First-principles data

aqueous cleavage of the Si-O bond of Si(OPO(OH)2)(OSiH3)2-OSiH3 (a cluster model of SiO2) by HF with H3O⁺, associative reaction path, 1 M etchant as a preformed complex, 3 added explicit waters by LC-ωPBE-D3(BJ)/SMD//B3LYP-D4 (remark: this method missed its lab check) => G_rel of the product complex (25 °C, reference: infinitely separated reactants) -3.5 kJ/mol